Simulation summary

crystal & symmetry & theory & r2SCAN Reuss-averaged bulk modulus at room temperature [GPa] \\
\hline
ordered Na0.5Li0.5N & Pnma & r2SCAN, Reuss's bound at 300 K & 43.4 \\
Al3 Re4 & P4/nmm & r2SCAN, Reuss's bound at 300 K & 242.3 \\
Nb3 O6 Sc1 & P6322 & r2SCAN, Reuss's bound at 300 K & 163.0 \\